DFT results

Within DFT-r2SCAN, Zr2CoSi2 [C2/m] is found to have a DOS at E_F of 0.37 per eV per atom.

Ba4SrCa3 [Pmn21] was studied in DFT-r2SCAN, where its net magnetic moment μ equals 0.01 μB per atom.

Within DFT-r2SCAN, Y4Co3Zn [Pmm2] is found to have a modulus of elasticity in shear of 26.5 GPa, a Young's modulus of 69.7 GPa, a Poisson's ratio ν of 0.32, a density of 5.73 g/cm³, a bulk modulus −V(∂P/∂V) of 61.9 GPa and a universal anisotropy of 0.64.

Within DFT-r2SCAN, Co5MnS8 [F-43m] is found to have an average volume per atom of 15.5 Å^3/atom.

Mg3PtAg2 [P4/mmm] was studied in DFT-r2SCAN, where its volume-normalized absorption cross section of a small nanosphere in water (400–700 nm) equals 18 μm²/μm³ and its volume-normalized absorption cross section of a small nanosphere in water (700–1350 nm) equals 2.1 μm²/μm³.

orthorhombic antiperovskite Ca3AsN was studied in r2SCAN + SOC, where its spin-orbit splitting energy Δ_0 of the valence band equals 0.10 eV, its energy separation of the spin-split valence bands equals 0.00 meV, its valence-band linear Rashba/Dresselhaus spin-splitting coefficient equals 0.00 eV Å, its spin splitting Δ_CB equals 0.00 meV and its spin-splitting coefficient α for conduction electrons equals 0.00 eV Å.

Rb2KPuO5 [Immm] was studied in DFT-HSE06, where its calculated E_g^dir equals 3.22 eV.

Within DFT-r2SCAN, Ba2BiGaO6 [R-3m] is found to have an E_f of -2.13 eV per atom.

MgZr2C [P63/mmc] was studied in DFT-r2SCAN, where its real permittivity ε′ at 633 nm equals -2.5 and its imaginary part of the relative permittivity at 633 nm equals 10.

V6RhAl [Pm-3] was studied in DFT-r2SCAN, where its ε_2 at 3 eV excluding the intraband (Drude) term equals 19 and its ε_2 at 5 eV excluding the intraband (Drude) term equals 9.8.

Within DFT-r2SCAN, Ba2Rh5Ge4 [Fmmm] is found to have a plasma energy of 3.06 eV, a square root of the mean-square Fermi velocity of 3.70 ×10⁵ m/s, a resistivity–mean free path product (ρλ) of 21.3 ×10⁻¹⁶ Ω m², a minimum plasma energy ħω_p of 1.89 eV, a largest principal plasma frequency of 4.46 eV and a ρλ product along the best axis of 11.0 ×10⁻¹⁶ Ω m².

Sc3RuAl3Si2 [P-62m] was studied in DFT-r2SCAN, where its number of electrons in occupied 3p states per Si atom equals 3.2 and its Si 3p-band center vs. E_F (occupied states) equals -3.10 eV.

Within r2SCAN+rVV10, BaNiPuSe3 [Cmcm] is found to have a calculated E_gap of 0.00 eV.

La2MgIr2 [Immm] was studied in DFT-r2SCAN, where its modulus of elasticity in shear equals 18.3 GPa, its Young's modulus equals 51.7 GPa, its Poisson's ratio ν equals 0.41, its density equals 9.90 g/cm³, its bulk modulus −V(∂P/∂V) equals 92.6 GPa and its universal anisotropy equals 2.5.

Rb4FeSbCl12 [P4/mmm] was studied in r2SCAN+U+rVV10, where its number of electrons in occupied 4p states per Rb atom equals 6.0, its Rb 4p-band center vs. VBM (occupied states) equals -9.06 eV, its number of electrons in occupied 3d states per Fe atom equals 5.8, its Fe 3d-band center vs. VBM (occupied states) equals -5.67 eV, its number of electrons in occupied 5s states per Sb atom equals 1.3 and its Sb 5s-band center vs. VBM (occupied states) equals -11.41 eV.

Within DFT-r2SCAN, V2WRh9 [P4/mmm] is found to have a number of electrons in occupied 3d states per V atom of 3.7, a V 3d-band center vs. E_F (occupied states) of -2.51 eV, a number of electrons in occupied 5d states per W atom of 4.7, a W 5d-band center vs. E_F (occupied states) of -3.80 eV, a number of electrons in occupied 4d states per Rh atom of 8.2 and a Rh 4d-band center vs. E_F (occupied states) of -3.32 eV.